DFT results

| compound | system | method | remark | result |
|---|---|---|---|---|
| bare, unpassivated (10-10) AlN | surface Al atom (bonded to 3 N, and to As of the adsorbate; level with the adsorbate-free surface's top heavy atom; one of 2 alike) beside reacted AsH3 (split into AsH2 (on Al) and H (on N)), coverage 1.08 per nm² | r2SCAN on r2SCAN+rVV10 geometries | other products may be lower | Bader charge of Al (ground state) 2.34 e; Bader charge of Al (with the core hole, counting its charge) 2.33 e |
| added nitrogen atom in amorphous W<sub>4</sub>N | in one cell, at the most stable site, with nearby atoms W 2.03, W 2.03, W 2.04, W 2.23, W 2.31 Å away, without zero-point energy | RPBE on rescaled r2SCAN geometries | not checked against measurements; the glass itself settled at a site, which makes this unsure; a learned potential made the glass | solution energy at the most stable site (per atom, from N2 gas) -0.67 eV |